First-principles data

1. Al2CuNi (P4/mmm): DFT-r2SCAN V/N 12.3 Å³/atom
2. Ag2Pd9Cr (P4/mmm), antiferromagnetic order between adjacent (100) planes: DFT-PBEsol V/N 14.7 Å³/atom